Simulation summary

According to PET-OMat-S (machine-learned potential), Ga2InAs2Sb (Cm) has a formation enthalpy of -0.23 eV atom⁻¹.